First-principles data

We ran r2SCAN+rVV10//rev-vdW-DF2 on SiH4* → SiH3* + H* on Si-terminated C54-TiSi2(111) with 8.8 Br/nm² preadsorbed (1.36 nm² surface supercell) (remark: the same calculation in rev-vdW-DF2 missed its lab check on clean surfaces' barriers; the layer has a lower arrangement that the search missed; the barrier may be too high, as the path starts above the reactants' lowest state; the surface itself rearranges; counts from the reactant's rearranged layer; the top may be too high, as its layer is in a higher form than the reactant's; the search may have missed a lower arrangement of the layer; may include a further rebuilding of the surface; the layer is metastable) and found that its saddle-point energy with respect to the gaseous reactant is 0.92 eV.